Computed values

With r²SCAN + spin-orbit coupling, we obtain for Ga2SbP (I-42d) (remark: The undoped crystal's own electrons and holes change the coefficient by 10 μV/K or more up to 10¹⁸ per cm³ at 900 K, and the second set's often at heavier doping and lower temperature too. Those values hang on the gap, and on giving electrons and holes the same relaxation time. r2SCAN usually makes a gap too narrow. HSE06 gives these bands a gap of 1.53 eV) a σ/τ at zero doping and T = 600 K of 0.00013 ×10¹⁸ per Ω m s and a σ/τ at zero doping and T = 900 K of 0.011 ×10¹⁸ per Ω m s. Calculations on Pd5InAs (P4/mmm) with DFT-r2SCAN yield a temperature coefficient of resistance (TCR) at room temperature of 0.35 % per K, a 77 K resistivity of 2.3 micro-ohm cm, a resistivity of a 8 nm nanowire along the most favorable of the three axes at room temperature of 40 micro-ohm cm, an electronic mean free path λ at room temperature weighted by contribution to the current of 29 nm, a Drude lifetime τ$_{D}$ at room temperature of 36 fs and an electronic thermal conductivity LσT at room temperature (Wiedemann–Franz) of 57 W/mK. Calculations on Cu2C3S3 (P-1) with DFT-r2SCAN (remark: without LO-TO splitting) yield a highest optical phonon frequency at Γ of 1499 cm-1. Calculations on ScFe$_{6}$Sn$_{6}$ (P6/mmm) with DFT-r2SCAN yield a percent change in lattice parameter a per 1% change in volume of 0.35 and a percentage change in lattice constant c for a volume change of 1% of 0.30. Calculations on MoSi2-type OsAl$_{2}$ with DFT-r2SCAN yield an average self-force constant of Os of 293 N/m and an average self-force constant of Al of 186 N/m. With DFT-r2SCAN, we obtain for α-TiCr$_{2}$ an average self-force constant of Ti of 171 N/m and an average self-force constant of Cr of 207 N/m. Calculations on tetragonal strontium nickel molybdate with r²SCAN+U yield a F$_{vib}$(50 K) of 60 meV per atom, a F$_{vib}$(100 K) of 58 meV per atom, a F$_{vib}$(200 K) of 47 meV per atom, a F$_{vib}$(298 K) of 27 meV per atom, a F$_{vib}$(600 K) of -69 meV per atom and a F$_{vib}$(1000 K) of -252 meV per atom. Calculations on Cs$_{2}$HgO$_{2}$ (I4/mmm) (at 300 K) with r²SCAN+rVV10 yield a frequency at which the normalised accumulated lattice thermal conductivity for 100 nm crystallites reaches 50% of 38 cm-1 and a frequency at which the normalised accumulated lattice thermal conductivity for 100 nm crystallites reaches 90% of 93 cm-1. With DFT-r2SCAN, we obtain for Ba$_{2}$Mn$_{3}$Sb$_{2}$O$_{2}$ (I4/mmm) (remark: has imaginary modes; may be too low, without LO-TO splitting) an ω$_{max}$ of 413 cm-1. Calculations on Pd(BF$_{4}$)F (P4/n) with DFT-r2SCAN yield a shortest B–F distance of 1.40 angstrom and a shortest Pd–F distance of 2.07 angstrom. Calculations on BaSrTi$_{2}$N$_{4}$ (P4mm) with DFT-r2SCAN yield a highest polar LO phonon frequency of 836 cm-1. With DFT-r2SCAN, we obtain for CsReOF$_{6}$ (P2$_{1}$/c) a high-frequency dielectric constant ε$_{∞}$ of 2.34, a lattice contribution to the permittivity ε$_{latt}$ of 3.74, a refraction index of 1.53, a birefringence Δn of 0.007, a below-gap reflectance of 0.044 and an electronic polarisability of 11.3 Å³ per formula unit. With DFT-r2SCAN, we obtain for Ba$_{2}$SrUO$_{6}$ (P2$_{1}$/c) a peak center of the strongest Raman line of 713 cm-1, an area percentage of the strongest Raman peak of 24, a scattering efficiency per unit path length and solid angle of the strongest Raman peak of 160 ×10⁻⁹ per cm per sr, a total Raman efficiency S$_{tot}$ of 660 ×10⁻⁹ per cm per sr and a mean ε$_{∞}$ of 3.89. With HSE06 + spin-orbit coupling, we obtain for holes in Ta$_{2}$O$_{5}$ (tantalum(V) oxide) (Pmma) a Seebeck coefficient S at room temperature and doping concentration 1e+18 cm⁻³ of 579 μV K⁻¹, a Seebeck coefficient S at room temperature and doping concentration 1e+19 cm⁻³ of 382 μV K⁻¹, a Seebeck coefficient S at room temperature and doping concentration 1e+20 cm⁻³ of 193 μV K⁻¹ and a Seebeck coefficient S at room temperature and doping concentration 1e+21 cm⁻³ of 63 μV K⁻¹. Calculations on RhPTe (Pbca) (at 600 K) with DFT-r2SCAN yield a frequency at which the normalised accumulated lattice thermal conductivity for 100 nm crystallites reaches 50% of 86 cm-1 and a frequency at which the normalised accumulated lattice thermal conductivity for 100 nm crystallites reaches 90% of 136 cm-1. Calculations on holes in BaTaS$_{3}$ (P6$_{3}$/mmc) with r²SCAN + spin-orbit coupling (remark: The undoped crystal's own electrons and holes change the coefficient by 10 μV/K or more up to 10²¹ per cm³ at 300 K, up to 10²¹ at 600 K and up to 10²¹ at 900 K, and the second set's often at heavier doping and lower temperature too. Those values, of which some even have their sign reversed, hang on the overlap, and on giving electrons and holes the same relaxation time. r2SCAN can close a real gap) yield a highest power factor normalised by the relaxation time at 600 K of 0.11 ×10¹⁰ W/(m K² s) and a highest power factor normalised by the relaxation time at 900 K of 0.15 ×10¹⁰ W/(m K² s). Calculations on Mg$_{2}$FeTaO$_{6}$ (R3) (at 600 K) with r²SCAN+U yield a frequency at which the normalised accumulated lattice thermal conductivity for 100 nm crystallites reaches 50% of 79 cm-1 and a frequency at which the normalised accumulated lattice thermal conductivity for 100 nm crystallites reaches 90% of 249 cm-1. With DFT-r2SCAN, we obtain for NaCuZrS3 (Cmcm) a shortest Cu–S distance of 2.27 angstrom, a shortest Zr–S distance of 2.58 angstrom and a shortest Na–S distance of 2.91 angstrom. Calculations on holes in LiSrBS$_{3}$ (Pnma) with HSE06 + spin-orbit coupling yield a Seebeck coefficient S at T = 900 K and doping concentration 1e+18 cm⁻³ of 778 μV K⁻¹, a Seebeck coefficient S at T = 900 K and doping concentration 1e+19 cm⁻³ of 580 μV K⁻¹, a Seebeck coefficient S at T = 900 K and doping concentration 1e+20 cm⁻³ of 382 μV K⁻¹ and a Seebeck coefficient S at T = 900 K and doping concentration 1e+21 cm⁻³ of 182 μV K⁻¹. Calculations on BaCaZnP$_{2}$ (Cmc2$_{1}$) (at 300 K) with r²SCAN+rVV10 yield a third-order force as a percentage of the second-order force for classical thermal displacements of 18, a percentage contribution of four-phonon processes to the scattering of heat-carrying phonons of 5 and a percentage of κ$_{lat}$ carried by phonon coherences of 4. Calculations on UB$_{4}$O$_{8}$ (C2/c) with r²SCAN+U yield an ω$_{max}$ of 1270 cm-1, a highest LO phonon frequency at Γ of 1258 cm-1, a mean phonon frequency of 631 cm-1, an equivalent Debye temperature for the first phonon frequency moment of 1210 K, a largest gap in the phonon spectrum of 0 cm-1 and a zero-point vibrational energy of 117.3 meV per atom. Calculations on ordered GaSb$_{0.25}$As$_{0.75}$ (P$\bar{4}$3m) with DFT-r2SCAN yield a r2SCAN+rVV10 band gap at room temperature of 0.36 eV. Experiment gives GaSb0.25As0.75 (alloy, F-43m) a band gap of 1.08 eV (film, 300 K, photoemission). Calculations on Ca$_{4}$BiPO (I4mm) with DFT-r2SCAN yield a F$_{vib}$(50 K) of 35 meV per atom, a F$_{vib}$(100 K) of 31 meV per atom, a F$_{vib}$(200 K) of 13 meV per atom, a F$_{vib}$(298 K) of -16 meV per atom, a F$_{vib}$(600 K) of -146 meV per atom and a F$_{vib}$(1000 K) of -377 meV per atom. Calculations on Nb$_{2}$PS$_{10}$ (P2$_{1}$2$_{1}$2) (at 300 K) with r²SCAN+rVV10 yield a third-order force as a percentage of the second-order force for classical thermal displacements of 15, a percentage contribution of four-phonon processes to the scattering of heat-carrying phonons of 10 and a percentage of κ$_{lat}$ carried by phonon coherences of 11.